Simulation summary

tetragonal indium monochloride (space group I4/mmm) by LDA (VWN) -> electron band mass 0.41 m0
cubic In3Te4 (space group Fd-3m) by PBE+D3 -> atomic volume 34.5 Å3/atom
monoclinic Co2Pt2PdNi (space group C2/m) by SevenNet-0 (machine-learned potential) -> atomic volume 13.4 Å3/atom
monoclinic Y2Cl3Br3 (space group Pm), keeping the La2Cl3Br3 lattice by PBEsol -> mean distance to the closest neighbouring atom 2.914 Å, mean distance between the yttrium site and the 9 closest atoms 2.966 Å